Simulation summary

Q: What does DFT-r2SCAN give for orthorhombic Ag3Sn (001) (another cut)?
A: The work function is 4.3 eV.

Q: What does DFT-r2SCAN give for the (110) surface of MnAl6 (Cmcm)?
A: The work function is 4.1 eV.

Q: What does DFT-r2SCAN give for the (103) surface of Y2Ir2Ge (Immm)?
A: The work function is 3.5 eV.

Q: What does DFT-r2SCAN give for orthorhombic NiAuSn (101) (Pnma, no. 62) (no spin)?
A: The work function is 4.5 eV.

Q: What does DFT-r2SCAN give for monoclinic Ni4Au2Si7 (010) (C2/m, no. 12) (no spin)?
A: The work function is 4.9 eV.

Task: estimate the DFT-r2SCAN result for orthorhombic Ca2ZnGe3 (133) (Fddd, no. 70).
Answer: work function 3.9 eV

Q: What does DFT-r2SCAN give for tetragonal ZrNi2Al5 (114) (I4/mmm, no. 139) (no spin)?
A: The work function is 4.5 eV.

Q: What does DFT-r2SCAN give for orthorhombic Er4CuS3 (201) (Cmmm, no. 65)?
A: The work function is 3.0 eV.

Q: What does DFT-r2SCAN give for tetragonal ThMgC (110) (P4/nmm, no. 129)?
A: The work function is 3.2 eV.

Q: What does r²SCAN+rVV10 give for rhombohedral Pd2Te3 (0001) (R-3m, no. 166)?
A: The work function is 4.9 eV.

Q: What does DFT-r2SCAN give for A15 Mo3Ir (221)?
A: The work function is 4.3 eV.

Q: What does DFT-r2SCAN give for cubic TaRe (211) (Pm-3m, no. 221)?
A: The work function is 4.1 eV.